| Compound | Symmetry | System | Functional | Remark | Result |
|---|---|---|---|---|---|
| PbZrO3 | Pbam | Hf on Pb's site, on the 4g site with 4 O neighbours at a mean 2.50 Å, with the pure elements as reservoirs | r2SCAN with HSE06 band edges | not checked against measurements | formation energy for EF in the middle of the band gap -4.95 eV; stable charge state q at midgap EF 2 e |
| near-interfacial C DB (three back bonds to Si) with added Cl in a stack of Al2O3 on (0001)-face 4H-SiC | - | 1.1 Å inside 4H-SiC from interface 2, Al2O3/4H-SiC on the (000-1) C face | TASK | one site in one model; one charge is only metastable; a lower structure may be missing; the passivant also bonds to other atoms; the passivant doesn't stay bonded at the defect; the defect moves or rebonds away from this site; its depth differs with its charge; the same calculation in HSE06 missed its lab check | thermodynamic charge-state transition energy (0/-1) measured from the valence band top of 4H-SiC -0.23 eV |